Computed values

Ga4Bi2O9 (#55) / r²SCAN, with the LDA for the positron / positron bulk lifetime τb: 183 ps
CdAg2GeTe3Se (#8) / HSE06 with spin-orbit coupling where it matters, averaged at 300 K, over all directions / average hole effective mass (HSE06): 0.36 mₑ
rock-salt LaP (Fm-3m) / r²SCAN+rVV10 / compression modulus: 78 GPa; vs experiment: bulk modulus = 67 GPa
WTaTe4 (#31) / r²SCAN+rVV10 / formation enthalpy: -0.25 eV/atom
dolomite-type SrMgC2O6 / r2SCAN / ion-clamped dielectric constant (r²SCAN): 2.63
Pd24AgSr7O32 (#204) / r2SCAN / formation enthalpy: -1.20 eV/atom
NiTaSi (#62), (210) surface plane, spin-paired calculation / r²SCAN+rVV10 / work function Φ: 4.70 eV
Hf8CrZn7F48 (#12) / PBE0 / cell volume per atom: 16.4 A^3/atom
AlCd2CuSe4 (#82) / an optimally tuned hybrid (PBE-based) / tuned fraction of short-range exact exchange: 34.8 % / Wannier function spread (tuning orbital): 2.80 Å²
Ga4Ba5Se10 (#42) / r²SCAN+rVV10 / density: 5.42 g/cm3 / decomposition energy ΔEd (compound minus competing phases): 2 meV/atom / atomisation energy per atom: 4.28 eV/atom
AlLu3O6 (#148), (12-32) surface plane / r2SCAN / surface energy per unit area: 1.63 J/m2
GaCd3O4 (#31), (010) surface plane / r2SCAN / ionisation energy: 4.58 eV
Heusler Ni2ZrGa (Fm-3m), (331) surface, no spin / r²SCAN+rVV10 / surface energy per unit area: 2.16 J/m2
Mn3TeO6 (#148), (0001) surface plane / r2SCAN / surface energy per unit area: 0.74 J/m2
AlInO3 (#194), (10-10) surface plane / band alignment (HSE06, as a correction to r²SCAN+rVV10) / lower of the HSE06 electron and hole injection barriers from CdTe: 1.22 eV / Ev(CdTe) − Ev (HSE06, lowest-energy facet): 1.22 eV / ΔEc relative to CdTe (HSE06, most stable surface): 1.32 eV
BiCs3Se3 (#198), (111) surface plane / r2SCAN / surface energy per unit area: 0.21 J/m2